DFT results

DFT-HSE06 gives a Mn atom occupying a Hf lattice site in monoclinic hafnium oxide (P21/c) (charge +1, spin 2, about C1 symmetry, nucleus: O with 1 Mn at 2.07 Å and 3 Hf at 2.20 to 2.54 Å, 2.07 Å from the atom with the most spin) (remark: the ground state is unsure) an isotropic ¹⁷O hyperfine coupling a of -3.77 MHz, an axial ¹⁷O hyperfine coupling b (A∥ = a + 2b) of -3.98 MHz, a quadrupole coupling eQVzz/h of ¹⁷O of -2.95 MHz, a field-gradient asymmetry η of 0.72, a net spin on the atom (in its Voronoi cell) of 0.076 electrons and a net s spin on the atom (in its PAW sphere) of 0.002 electrons. PBEsol on HSE06 geometries gives a Hf atom occupying an Al lattice site in alpha-alumina (charge 0, spin 1/2, about C3 symmetry, nucleus: O with 4 Al at 1.86 to 1.98 Å, 3.3 Å from the atom with the most spin, mean of 3 alike) an isotropic ¹⁷O hyperfine coupling a of -37.7 MHz, an axial ¹⁷O hyperfine coupling b (A∥ = a + 2b) of -1.68 MHz, a quadrupole coupling eQVzz/h of ¹⁷O of 2.12 MHz and a net spin on the atom (in its Voronoi cell) of 0.035 electrons.